Benchmark for (NH4)2PtCl6 (Fm-3m)

Formation energy: calculated: r²SCAN+rVV10 -0.749 eV/atom | lab: -992 kJ/mol, or -0.605 eV/atom (formation enthalpy, 298 K); -984 kJ/mol, or -0.6 eV/atom (formation enthalpy, cubic)
Density: calculated: r²SCAN+rVV10 3.21 g/cm³ | lab: 3.065 g/cm³ (cubic, 298 K)